DFT results

crystal & space group & case & functional & remark & surface energy [J/m²] \\
\hline
Sc$_{5}$CoAg$_{4}$(110) slab & P4/mmm & 4.6 Å thick film & r2SCAN+rVV10 & - & 1.4 \\
RbAgC$_{2}$(110) slab & P4/mmm & 15.8 Å thick film & r²SCAN & - & 0.2 \\
Sc3RhGaAl2Sn2 & Amm2 & (010) surface, 6.0 Å film & rev-vdW-DF2 & doubtful: it includes the strain energy of another functional's geometry & 1.1 \\
MgSO4 & I41/amd & (110) surface, 11.6 Å film & LDA & doubtful: it includes the strain energy of another functional's geometry & 0.6 \\
In$_{4}$GeS$_{3}$(001) slab & Pmmn & 8.5 Å thick film & r²SCAN & - & 0.3 \\
Zr$_{4}$ZnInC$_{2}$(11-20) slab & P-6m2 & 8.3 Å thick film & PET-OMat-S (machine-learned potential) & - & 1.7 \\
La$_{3}$Ag$_{2}$Zn(110) slab & P4/mmm & 7.9 Å thick film & vdW-DF2 & doubtful: it includes the strain energy of another functional's geometry & 0.7 \\
MgRu2Ge2 & I4/mmm & (100) surface, 4.2 Å film & r²SCAN & - & 1.7 \\